Simulation summary

Task: estimate the HSEsol result for TaReTe4 (Pmmn).
Answer: onset of strong absorption (10 per μm) 1.352 eV, reflectance at 589 nm 41.82 %, refractive index at 589 nm 4.431, extinction coefficient at 589 nm 0.984, refractive index at 193 nm 1.520 and extinction coefficient at 193 nm 2.371